[PET-OMAD-S (machine-learned potential)] Cs2ScAlTe4 (C2): formation enthalpy = -0.99 eV/atom
[r2SCAN+rVV10] TaRu2In (Fm-3m): formation enthalpy = -0.44 eV/atom
[rev-vdW-DF2] MgCaScIn (F-43m): formation enthalpy = -0.28 eV/atom
[HSE06] Ru5Pt3 (P-6m2) (remark: doubtful: it includes the strain energy of another functional's geometry): formation enthalpy = 0.02 eV/atom
[MACE-MPA-0 (machine-learned potential)] Sr2TlInBr5Cl (P1): formation enthalpy = -1.78 eV/atom
[PBEsol] HfTi3Ga4Sb4 (I4mm): formation enthalpy = -0.37 eV/atom
[optB88-vdW] Ta2PtCu3 (R-3m) (remark: doubtful: it includes the strain energy of another functional's geometry): formation enthalpy = -0.03 eV/atom
[HSE06] TiNbMoP3 (R3): formation enthalpy = -1.06 eV/atom